{"compound": "pristine α-Al2O3(0001)", "system": "surface Al atom (bonded to 3 O, and to O of the adsorbate; 0.4 Å above the adsorbate-free surface's top heavy atom) beside reacted CF3COOH (split into C2F3O2 (on Al) and H (on O)), surface coverage 0.73 nm⁻²", "method": "PBEsol ΔSCF on r2SCAN+rVV10 geometries", "remark": "its lab check passed, but had no case like this; other products may be lower", "Al 2p3/2 relative binding energy (substrate line set to zero) [eV]": -0.06}
{"compound": "intermediate in the gas-phase exchange of ligands between TiBr4 and BCl3 to give TiBr3Cl and BBrCl2", "system": "singlet state, after bond formation but before bond cleavage", "method": "ωB97X-D3(BJ)", "length of the Ti–Br bond that is cleaved in the reaction [Å]": 2.54, "Mayer bond order of the Ti–Br bond broken in the reaction": 0.71, "length of the B–Cl bond that is cleaved in the reaction [Å]": 1.92, "Mayer bond order of the B–Cl bond broken in the reaction": 0.84, "r_Ti–Cl (bond formed during the reaction) [Å]": 2.47, "Mayer bond index of the Ti-Cl bond that the reaction creates": 0.61}